Simulation summary

CsKI2O6 (Pm), +1.5% biaxial strain in the (001) plane by GLLB-SC → harmonic average of the effective mass of holes over crystal directions 0.876 mₑ
SrCaLa2Ag2Se6 (Pm), on the lattice of SrCaLa2Ag2Te6 by PBEsol → calculated energy band gap 1.33 eV
Rh3Ni3Ag2Al8 (P4/mmm) by PBEsol (remark: without LO-TO splitting) → highest-frequency Γ mode without LO–TO splitting 352 cm-1
Mn2Co21B6 (Fm-3m), +1.5% biaxial strain in the (001) plane by LDA → calculated energy band gap 0.00 eV
In3Al3P5Sb (P3m1) by PBEsol → V/N 24.1 Å3/atom
Sc2NbB6 (P6/mmm), +1.8% shear strain between [11-20] and [1-100] by r2SCAN → calculated energy band gap 0.00 eV
C14H12O8S4 (P-1), +1% uniaxial strain along [001] by HSE06+D3(BJ) → calculated energy band gap 1.59 eV
β-CoGa, +3.6% uniaxial strain along [001], other dimensions held by r2SCAN-L (remark: doubtful: the average over energy may be far from the value at the Fermi level itself, and can even change the other way) → average DOS within approximately ±0.2 eV of the Fermi level 0.619 states/eV per atom
Mg5Sc3 (Cmmm) by HSE06 → average DOS within approximately ±0.2 eV of the Fermi level 0.574 states/eV per atom, VRH shear modulus G 30.74 GPa, VRH Young's modulus 76.10 GPa, ν_VRH 0.238, speed of sound (longitudinal, polycrystalline) 6.228 km/s, S-wave velocity of the polycrystalline material 3.653 km/s
β′-molybdenum(VI) oxide (P2_1/c) by PBEsol → CBM effective mass 0.41 mₑ
silver pyrosilicate (P2/c) by r2SCAN (remark: doubtful: the cell may not be fully relaxed) → strong optical absorption onset E_onset at 10 μm⁻¹ 2.178 eV, R at 589 nm 19.05 %, optical extinction coefficient at a wavelength of 589 nm 0.431
Hf2TiSe6 (C2/m), -0.5% uniaxial strain along [010] by HSE06+D3 → lattice parameter a 14.10 Å, length of lattice vector b 3.657 Å, lattice parameter c 8.940 Å, ρ 6.648 g/cm3, nearest-neighbor distance averaged over all atoms 2.597 Å, shortest bond length from Se to its first coordination sphere 2.558 Å
Ti12HfIn3 (Imm2) by PET-MAD-S 1.6 (machine-learned potential) → V/N 18.2 Å3/atom
scheelite-type LuVO4 (I41/a), +0.8% biaxial strain in the (001) plane by PBEsol (remark: doubtful) → harmonic average of the effective mass of holes over crystal directions 2.042 mₑ
Sc6AlSn (P4/mmm), +1.5% shear strain between [001] and [100] by r2SCAN → nearest-neighbor distance averaged over all atoms 3.108 Å, shortest bond length from Al to its first coordination sphere 3.090 Å, first-shell Al bond distance (max.) 3.159 Å
Lu2Zr2S7 (Fd-3m) by SevenNet-0 (machine-learned potential) → speed of sound (longitudinal, polycrystalline) 4.818 km/s, S-wave velocity of the polycrystalline material 2.252 km/s, θ_D^el 266.3 K
PbZn4S3Se2 (Imm2) by r2SCAN+rVV10 → harmonic average of the effective mass of holes over crystal directions 0.395 mₑ
HfTa3CN2 (Imm2) by PET-OMAD-S (machine-learned potential) → enthalpy of formation -1.12 eV atom⁻¹
CsLiZrF6 (P-31c) by HSE06 → calculated energy band gap 9.19 eV
strontium metatantalate (P-31m), +2.4% biaxial strain in the (10-10) plane, other dimensions held by HSE06+BSE → binding energy of the lowest Q = 0 exciton 1.199 eV, photon energy of the first optically allowed exciton resonance 4.868 eV, BSE refractive index at 589 nm 2.080
NiCrF5 (C2/c) by r2SCAN → largest local spin magnetic moment μ_spin 2.880 μ_B
bismuth oxytelluride (I4/mmm), +1.5% shear strain between [100] and [001] by HSE06 → nearest-neighbor distance averaged over all atoms 2.535 Å, shortest bond length from Te to its first coordination sphere 3.390 Å, first-shell Te bond distance (max.) 4.402 Å
V2GaS4 (I4_1/amd) by PET-OMat-S (machine-learned potential) → V/N 18.6 Å3/atom
WPt2Cd (P4/mmm) by PET-OMat-S (machine-learned potential) → enthalpy of formation -0.30 eV atom⁻¹
Gd2Rh3Al (R-3m), at 2.5 GPa by HSE06 → magnetic moment per atom 2.37 μ_B/atom
ReMo2Se4Te2 (P3m1) by PBEsol+DMFT → largest long-lived d-shell local moment in the paramagnetic state 0.105 μ_B, max. d-shell μ_inst 1.774 μ_B, quasiparticle mass renormalisation 1.025
SrTlO6I (P312), -1% uniaxial strain along [1-100] by SOGGA11 → strain energy E_s 0.597 meV/atom, longitudinal stress in uniaxial tension (+) or compression (−) -0.957 GPa
HfV2In (P4/mmm) by PET-OMat-S (machine-learned potential) (remark: not the ground state) → softest optical mode frequency at q = 0 (negative if unstable) 85.27 cm-1
Lu5BiS4 (Immm) by PBEsol → average DOS within approximately ±0.2 eV of the Fermi level 0.398 states/eV per atom, VRH shear modulus G 43.25 GPa, VRH Young's modulus 112.5 GPa, ν_VRH 0.301, speed of sound (longitudinal, polycrystalline) 3.956 km/s, S-wave velocity of the polycrystalline material 2.110 km/s
FeCoC (P2/m), spins up-down-up-down by r2SCAN → average DOS within approximately ±0.4 eV of the Fermi level 0.837 states/eV per atom, largest local spin magnetic moment μ_spin 2.198 μ_B
Cs4BiPO5 (Cm) by PBEsol → CBM effective mass 1.00 mₑ
Ta2Te3 (C2/m), +1% biaxial strain in the (001) plane by MS0 → average DOS within approximately ±0.2 eV of the Fermi level 0.379 states/eV per atom